DFT results

crystal; symmetry; theory; magnetic moment [μB/atom]
NiGa₂Se₄; P3̄m1; DFT-r2SCAN; 0.00
CuNi₃O₆; R3; DFT-r2SCAN; 0.10
ScMg2Sn; P4/mmm; r²SCAN+rVV10; 0.00
BeHgSi₂Sb₄; I4̄; DFT-r2SCAN; 0.00
ordered Ba₀.₅Sr₀.₅O; R3̄m; HSEsol; 0.00
rock-salt YSe; -; DFT-r2SCAN; 0.00
ilmenite-type ZnTiO₃; R3̄; DFT-r2SCAN; 0.00
Y3ScO6; Ia-3; DFT-r2SCAN; 0.00
Y₂Ir₂Ge; C2/c; DFT-r2SCAN; 0.00
CaTi₂O₅; Cmcm; DFT-r2SCAN; 0.00
La4As3S; Cmmm; DFT (LDA); 0.00
Tl₂SnO₃; Pnma; DFT-r2SCAN; 0.00